First-principles data

a-SiO$_2$ with a surface OH coverage of 4.1 per nm², reaction [C4H11O2Si]* + Ru(tmm)(CO)3 → [C4H11O2Si]Ru(tmm)(CO)2* + CO (Ru(tmm)(CO)3 = tricarbonyl(trimethylenemethane)ruthenium) at a full inhibitor layer of butyltrihydroxysilane (bound by Si(nBu)(OH)3 + H* → SiC4H11O2* + H2O; 2.8 per nm²), less one molecule per cell,, 1.45 nm² cell, gas at 10 Pa | transition-state theory on r²SCAN+rVV10 (remark: not checked against measurements; from a constrained structure, not a true saddle; one patch of a glass that a learned potential made; the slab has a lower form; with estimated vibrations) | log10 of the net turnover frequency in s⁻¹ at 150 °C, neglecting competing reactions -16.2 | log10 of the net turnover frequency in s⁻¹ at 250 °C, neglecting competing reactions -13.4 | log10 of the net turnover frequency in s⁻¹ at 350 °C, neglecting competing reactions -11.5